First-principles data

* Al2S3 in R-3c: PBE density 2.836 g/cm³, mean distance to the nearest neighbour 2.394 Å, lattice constant a 6.081 Å, lattice constant c 16.47 Å, mean distance from the Al site to its 6 nearest neighbours 2.432 Å [lab value: density 2.36 g/cm³ (γ)]